Calculated properties

Crystal & Case & Theory & Remark & Initial-state Ga 1s core-level binding energy shift relative to the Ga average in the defect-free film [eV] & Initial-state chemical shift of the Ga 1s XPS binding energy from the same atom's defect-free value [eV] \\
\hline
Ga2O3 in the amorphous state & Ga atom (bonded to 5 O; 2.91 Å from the defect) at an O vacancy with one H 2.9 Å away (charge -1; as H on metal; the missing O was bonded to 3 Ga; the metals nearest to the vacant site are Ga at 1.3 Å, Ga at 1.6 Å, Ga at 2.6 Å, Ga at 3.5 Å and Ga at 3.5 Å) & r²SCAN & not checked against measurements; a learned potential made the glass; metals trap two of the electrons; without the cell's charged background, about 0.2 eV higher per unit of positive charge; with the core hole its sign may differ & -0.03 & 0.09 \\